Simulation summary

According to r2SCAN+U+rVV10, TlMgMnCl6 (space group P-3) has a magnitude of CQ(Mn) of 13.3 MHz and a highest-frequency Mn NQR line of 3.98 MHz.

According to r²SCAN, Sr2NiPd4Sb3 (space group P-4m2) has a d ln M/d ln V of 1.10 and a bulk modulus of 85.5 GPa.